Calculated properties

Calculations on Se solute atom at an Ti lattice site near the I2 SF on (0001) of Ti in P63/mmc, No. 194 with r2SCAN (remark: this method probably overstates the magnetism) yield a magnetic moment of Se at the site nearest the fault plane of 0.00 μB.